Calculated properties

Ti5SnN6 in C2/m (+1.5% biaxial strain in the (001) plane) was studied in PBE, where its V/N equals 10 Å^3/atom.
Within PBE, Cd6ZnSTe6 in Cm, monoclinic (+1% biaxial strain in the (100) plane, other dimensions held) is found to have a computed smallest valence-to-conduction band gap at the same k-point of 0.644 eV.
Within RPBE, ZrSn3S8 in R-3m, rhombohedral is found to have a V/N of 25 Å^3/atom.
Mo2GeSi3 in Amm2 (-0.8% uniaxial strain along [100]) was studied in r2SCAN, where its longest Mo bond length in the first coordination shell equals 2.714 Å and its mean lateral strain ε_lat equals 0.109 %.
Within PBEsol, TaRuNiAl in P4mm (remark: without LO-TO splitting) is found to have a maximum zone-center phonon frequency (no LO-TO splitting) of 332 cm^-1.
Within PBE+D3(BJ), HfSnS4 in P2/m, monoclinic (-1.5% biaxial strain in the (100) plane) (remark: without LO-TO splitting) is found to have a maximum zone-center phonon frequency (no LO-TO splitting) of 336 cm^-1.
Hf3P2S3 in P-62m (-3% biaxial strain in the (0001) plane) was studied in PBE, where its unit-cell edge length a equals 6.893 Å, its c equals 3.625 Å, its ρ_calc equals 7.723 g/cc, its average nearest-neighbor distance ⟨dNN⟩ equals 2.513 Å, its shortest Hf–neighbor distance in the first coordination shell equals 2.427 Å and its longest Hf bond length in the first coordination shell equals 2.772 Å.
Within r²SCAN+SOC, elemental bismuth in Im-3m, cubic is found to have an electronic density of states at the Fermi level N(EF) of 0.656 states/eV per atom and a ⟨vF⟩ of 11.51 10⁵ m/s.
Ge2BiSb3Te8 in R3m (+0.75% biaxial strain in the (0001) plane) was studied in rev-vdW-DF2, where its V/N equals 32 Å^3/atom.
NbMoRu6 in P4/mmm, tetragonal (+3% biaxial strain in the (001) plane, other dimensions held) was studied in rev-vdW-DF2, where its DOS near EF (about ±0.2 eV) equals 1.151 states/eV per atom, its strain energy Es equals 48.54 meV atom⁻¹ and its average in-plane stress (tensile positive) equals 16.87 GPa.
WVO4 in P-6m2, hexagonal was studied in r2SCAN, where its computed band gap equals 0.0 eV.
In3AlB2N6 in Amm2, orthorhombic was studied in rev-vdW-DF2, where its formation energy equals 0.0 eV per atom.